Computed values

## gallium monoxide (GaO) (Immm)
r2SCAN+D3(BJ)-ATM results
static relative permittivity: 14.8

## AgCuIn2S3Se (P1)
DFT (r2SCAN) results
average distance from S to its 4 nearest neighbors: 2.460 angstrom

## Br4Cs3Rb (Cmmm), +3% strain along the [001] axis, no transverse cell relaxation
DFT (r2SCAN) results
calculated minimum direct energy gap: 4.779 eV

## Mg2Pd2Y (I4/mmm)
AM05 results
density of electronic states g(E) within roughly 0.2 eV on either side of the Fermi level: 0.502 states/eV per atom

## Sr2CaAu (Amm2)
HSEsol results
calculated band gap: 0.00 eV

## CsRbLi2Te2 (P4mm)
DFT-PBEsol results
V/N: 32.7 Å³/atom

## CdMgS2 (Pc)
optPBE-vdW results
V/N: 23.6 Å³/atom

## Ag5Sc (P-62m)
PET-OMAD-S (machine-learned potential) results
min. optical phonon freq. at Γ (imag. as negative): 71.34 cm⁻¹

## AgNb2TaW4 (C2/m)
DFT (r2SCAN) results
ρ: 15.02 g/cm3
mean nearest-neighbor separation: 2.762 angstrom
lattice parameter along the a axis: 5.582 angstrom
b lattice parameter: 9.131 angstrom
unit-cell edge length c: 5.573 angstrom
lattice angle β of the conventional cell: 109.6 deg

## GeLaMn2Si (I4mm)
PBEsol+U results
density of electronic states g(E) within roughly 0.2 eV on either side of the Fermi level: 0.634 states/eV per atom
spin polarisation of the electronic states near the Fermi level: -10.50 %
max. atomic spin moment ms: 1.895 μB

## ZrVS3Se (P3m1)
r2SCAN+rVV10 results
ρ: 4.156 g/cm3
mean nearest-neighbor separation: 2.491 angstrom
lattice parameter along the a axis: 3.533 angstrom
unit-cell edge length c: 11.73 angstrom
avg. NN distance at the V site (6 neighbors): 2.475 angstrom

## Cu9Li2Pd (P-3m1)
DFT-PBEsol results
V/N: 11.7 Å³/atom